First-principles data

crystal; case; method; remark; ²H QCC (C_Q) [MHz]; asymmetry parameter η of the electric field gradient tensor
amorphous Ga-Zn-O with Ga:Zn = 5:1; "H atom (of a hydroxyl; nearest O at 1.009 and 1.55 Å; its O has Ga at 2.03 Å (which has 5 O), Zn at 2.09 Å (5 O), Ga at 2.10 Å (4 O)) at interstitial H (charge -1; as a hydroxyl; nearest metals Ga at 2.3 Å, Ga at 2.4 Å, Ga at 2.4 Å, Zn at 2.7 Å and Ga at 3.1 Å)"; r²SCAN; "such values missed their lab check, which had only other elements; a learned potential made the glass; metals trap two of the electrons; includes a lasting rearrangement of the glass"; 0.172; 0.14
amorphous Ga-Zn-O with Ga:Zn = 1:2; "H atom (of a hydroxyl; nearest O at 0.974 and 1.98 Å; its O has Ga at 1.92 Å (which has 4 O), Zn at 2.12 Å (4 O), Zn at 2.34 Å (5 O)) at interstitial H (charge -1; as a hydroxyl; nearest metals Zn at 2.5 Å, Ga at 2.5 Å, Zn at 2.6 Å, Zn at 2.7 Å and Zn at 3.0 Å)"; r²SCAN; "such values missed their lab check, which had only other elements; a learned potential made the glass; metals trap two of the electrons, and in HSE06 such forms are almost never as stable as charge +1; includes a lasting rearrangement of the glass"; 0.268; 0.05
amorphous multicomponent oxide with In, Ga and Zn cations in a mole ratio of 4:1:1; "H atom (of a hydroxyl; nearest O at 0.991 and 1.85 Å; its O has In at 2.14 Å (which has 5 O), In at 2.30 Å (5 O), In at 2.34 Å (5 O)) at an O vacancy holding two H (charge +2; as one H on metal and a hydroxyl; the missing O was bonded to 4 In; nearest metals In at 2.1 Å, In at 2.3 Å, In at 2.5 Å, In at 2.6 Å and Ga at 3.3 Å)"; LAK on r2SCAN geometries; "such values missed their lab check, which had only other elements; a learned potential made the glass"; 0.217; 0.07
amorphous In-Ga-Zn oxide (In:Ga:Zn = 1:1:4); "H atom (of a hydroxyl; nearest O at 0.997 and 1.70 Å; its O has Zn at 2.03 Å (which has 5 O), Zn at 2.06 Å (4 O), In at 2.33 Å (6 O)) at interstitial H (charge +1; as a hydroxyl; nearest metals Zn at 2.4 Å, In at 2.5 Å, Zn at 2.5 Å, In at 2.6 Å and Zn at 2.7 Å)"; LAK on r2SCAN geometries; "such values missed their lab check, which had only other elements; a learned potential made the glass; includes a lasting rearrangement of the glass"; 0.196; 0.10
amorphous InGaZnO4; "H atom (neighbours Zn at 1.58 Å (which has 3 O), Ga at 1.96 Å (3 O); nearest O at 2.41 and 2.70 Å) at an O vacancy holding one H (charge -1; as H on metal; the missing O was bonded to 2 Ga and 1 Zn; nearest metals Ga at 1.5 Å, Ga at 1.5 Å, Zn at 2.0 Å, Zn at 3.8 Å and In at 3.8 Å)"; LAK on r2SCAN geometries; "such values missed their lab check, which had only other elements; a learned potential made the glass; metals trap two of the electrons, and in HSE06 such forms are almost never as stable as charge +1"; 0.060; 0.33
amorphous multicomponent oxide with In, Ga and Zn cations in a mole ratio of 1:3:2; "H atom (neighbours Ga at 1.77 Å (which has 4 O), In at 1.91 Å (4 O); nearest O at 2.54 and 2.71 Å) at interstitial H (charge -1; as H on metal; nearest metals Ga at 1.8 Å, In at 1.9 Å, Ga at 3.1 Å, Ga at 3.3 Å and Ga at 3.3 Å)"; LAK on r2SCAN geometries; "such values missed their lab check, which had only other elements; a learned potential made the glass; usually not the lowest form at this charge; includes a lasting rearrangement of the glass"; 0.074; 0.07
amorphous In-Ga-Zn oxide (In:Ga:Zn = 1:4:1); "H atom (of a hydroxyl; nearest O at 0.974 and 2.60 Å; its O has Ga at 2.08 Å (which has 5 O), Ga at 2.12 Å (5 O), In at 2.28 Å (3 O)) at interstitial H (charge -1; as a hydroxyl; nearest metals Ga at 2.4 Å, Ga at 2.5 Å, In at 2.5 Å, Ga at 3.3 Å and Ga at 3.5 Å)"; HSE06 on r2SCAN geometries; "such values missed their lab check, which had only other elements; a learned potential made the glass; the structure isn't a minimum in HSE06; metals trap two of the electrons, and in HSE06 such forms are almost never as stable as charge +1; includes a lasting rearrangement of the glass"; 0.282; 0.04
amorphous In-Ga-O with In:Ga = 1:2; "H atom (neighbours Ga at 1.57 Å (which has 3 O); nearest O at 2.39 and 2.50 Å) at interstitial H (charge -1; as H on metal; nearest metals Ga at 1.6 Å, Ga at 2.2 Å, Ga at 2.6 Å, In at 2.8 Å and Ga at 3.1 Å)"; r²SCAN; "such values missed their lab check, which had only other elements; a learned potential made the glass; usually not the lowest form at this charge"; 0.075; 0.20
amorphous In-Ga-Zn oxide (In:Ga:Zn = 5:1:3); "H atom (neighbours In at 1.96 Å (which has 5 O), In at 1.96 Å (5 O); nearest O at 2.57 and 2.61 Å) at interstitial H (charge -1; as H on metal; nearest metals In at 2.0 Å, In at 2.0 Å, Zn at 2.6 Å, Zn at 3.0 Å and Ga at 3.2 Å)"; r²SCAN; "such values missed their lab check, which had only other elements; a learned potential made the glass; usually not the lowest form at this charge"; 0.049; 0.26
amorphous In-Zn-O with In:Zn = 1:3; "H atom (neighbours Zn at 1.57 Å (which has 3 O), In at 2.09 Å (6 O); nearest O at 2.26 and 2.45 Å) at an O vacancy with one H 4.1 Å away (charge -1; as H on metal; the missing O was bonded to 1 In and 3 Zn; the metals nearest to the vacant site are In at 1.4 Å, Zn at 1.8 Å, Zn at 2.1 Å, Zn at 2.7 Å and Zn at 3.3 Å)"; HSE06 on r2SCAN geometries; "such values missed their lab check, which had only other elements; a learned potential made the glass; it may ionize in a larger cell; metals trap two of the electrons, and in HSE06 such forms are almost never as stable as charge +1"; 0.066; 0.30
amorphous In-Ga-O with In:Ga = 1:5; "H atom (neighbours Ga at 1.59 Å (which has 3 O), Ga at 2.02 Å (4 O); nearest O at 2.35 and 2.50 Å) at an O vacancy holding two H (charge +2; as one H on metal and a hydroxyl; the missing O was bonded to 3 Ga; nearest metals Ga at 1.8 Å, Ga at 2.1 Å, Ga at 2.1 Å, Ga at 3.1 Å and Ga at 3.6 Å)"; LAK on r2SCAN geometries; "such values missed their lab check, which had only other elements; a learned potential made the glass"; 0.077; 0.33
amorphous In-Ga-Zn oxide (In:Ga:Zn = 2:3:1); "H atom (neighbours In at 1.78 Å (which has 4 O), Ga at 1.94 Å (4 O); nearest O at 2.36 and 2.42 Å) at an O vacancy with one H 2.6 Å away (charge -1; as H on metal; the missing O was bonded to 3 In; the metals nearest to the vacant site are In at 1.5 Å, In at 2.0 Å, In at 2.3 Å, Ga at 3.1 Å and Zn at 3.2 Å)"; HSE06 on r2SCAN geometries; "such values missed their lab check, which had only other elements; a learned potential made the glass; metals trap two of the electrons, and in HSE06 such forms are almost never as stable as charge +1"; 0.048; 0.61
amorphous multicomponent oxide with In, Ga and Zn cations in a mole ratio of 1:2:1; "H atom (neighbours In at 1.75 Å (which has 5 O), Ga at 1.81 Å (4 O); nearest O at 2.19 and 2.49 Å) at interstitial H (charge -1; as H on metal; nearest metals In at 1.7 Å, Ga at 1.8 Å, Ga at 2.5 Å, Zn at 3.1 Å and Ga at 3.4 Å)"; HSE06 on r2SCAN geometries; "such values missed their lab check, which had only other elements; a learned potential made the glass; usually not the lowest form at this charge; includes a lasting rearrangement of the glass"; 0.064; 0.47
amorphous Ga-Zn oxide (Ga:Zn = 2:1); "H atom (of a hydroxyl; nearest O at 0.973 and 2.04 Å; its O has Zn at 2.03 Å (which has 4 O), Ga at 2.09 Å (5 O), Zn at 2.09 Å (4 O)) at interstitial H (charge +1; as a hydroxyl; nearest metals Ga at 2.3 Å, Zn at 2.5 Å, Zn at 2.5 Å, Ga at 2.9 Å and Ga at 3.1 Å)"; r²SCAN; "such values missed their lab check, which had only other elements; a learned potential made the glass"; 0.276; 0.03
amorphous In-Zn-O with In:Zn = 1:5; "H atom (of a hydroxyl; nearest O at 0.999 and 1.61 Å; its O has Zn at 1.99 Å (which has 4 O), Zn at 2.04 Å (4 O), Zn at 2.07 Å (5 O)) at interstitial H (charge +1; as a hydroxyl; nearest metals Zn at 2.3 Å, Zn at 2.4 Å, Zn at 2.6 Å, Zn at 2.7 Å and Zn at 2.8 Å)"; r²SCAN; "such values missed their lab check, which had only other elements; a learned potential made the glass; includes a lasting rearrangement of the glass"; 0.190; 0.03
amorphous multicomponent oxide with In, Ga and Zn cations in a mole ratio of 3:2:1; "H atom (neighbours Zn at 1.71 Å (which has 3 O), In at 1.86 Å (4 O); nearest O at 2.67 and 2.78 Å) at interstitial H (charge -1; as H on metal; nearest metals Zn at 1.7 Å, In at 1.8 Å, In at 2.6 Å, In at 3.3 Å and Ga at 3.7 Å)"; r²SCAN; "such values missed their lab check, which had only other elements; a learned potential made the glass; usually not the lowest form at this charge"; 0.067; 0.29
amorphous In-Ga-Zn oxide (In:Ga:Zn = 1:3:6); "H atom (of a hydroxyl; nearest O at 0.997 and 1.56 Å; its O has Zn at 1.90 Å (which has 4 O), Zn at 2.21 Å (5 O), In at 2.30 Å (6 O)) at interstitial H (charge -1; as a hydroxyl; nearest metals Zn at 2.3 Å, Zn at 2.4 Å, Ga at 2.6 Å, Zn at 2.6 Å and In at 3.0 Å)"; HSE06 on r2SCAN geometries; "such values missed their lab check, which had only other elements; a learned potential made the glass; metals trap two of the electrons, and in HSE06 such forms are almost never as stable as charge +1; includes a lasting rearrangement of the glass"; 0.191; 0.06
amorphous In-Ga-Zn oxide (In:Ga:Zn = 2:1:3); "H atom (of a hydroxyl; nearest O at 1.004 and 1.56 Å; its O has Zn at 1.97 Å (which has 4 O), In at 2.14 Å (6 O)) at interstitial H (charge -1; as a hydroxyl; nearest metals Zn at 2.3 Å, In at 2.5 Å, Zn at 2.6 Å, In at 2.8 Å and In at 2.8 Å)"; r²SCAN; "such values missed their lab check, which had only other elements; a learned potential made the glass; it may ionize in a larger cell; metals trap two of the electrons, and in HSE06 such forms are almost never as stable as charge +1"; 0.180; 0.14
amorphous Ga-Zn-O with Ga:Zn = 1:5; "H atom (neighbours Zn at 1.63 Å (which has 3 O), Zn at 1.68 Å (3 O); nearest O at 2.86 and 2.86 Å) at an O vacancy holding one H (charge +1; as H on metal; the missing O was bonded to 1 Ga and 2 Zn; nearest metals Zn at 1.7 Å, Zn at 1.9 Å, Ga at 2.4 Å, Zn at 2.8 Å and Zn at 2.8 Å)"; HSE06 on r2SCAN geometries; "such values missed their lab check, which had only other elements; a learned potential made the glass"; 0.067; 0.43
amorphous In-Zn-O with In:Zn = 2:1; "H atom (neighbours In at 1.79 Å (which has 5 O), In at 2.31 Å (5 O); nearest O at 2.31 and 2.58 Å) at an O vacancy holding two H (charge 0; as two H on metals; the missing O was bonded to 4 In; nearest metals In at 1.9 Å, In at 2.1 Å, In at 2.4 Å, In at 2.6 Å and In at 3.4 Å)"; LAK on r2SCAN geometries; "such values missed their lab check, which had only other elements; a learned potential made the glass"; 0.046; 0.30
amorphous In-Ga oxide (In:Ga = 2:1); "H atom (of a hydroxyl; nearest O at 0.967 and 2.36 Å; its O has Ga at 2.18 Å (which has 6 O), In at 2.22 Å (5 O), In at 2.45 Å (6 O)) at an O vacancy holding two H (charge +2; as one H on metal and a hydroxyl; the missing O was bonded to 2 In and 1 Ga; nearest metals Ga at 1.9 Å, In at 2.2 Å, In at 2.2 Å, In at 3.4 Å and In at 3.7 Å)"; r²SCAN; "such values missed their lab check, which had only other elements; a learned potential made the glass"; 0.302; 0.01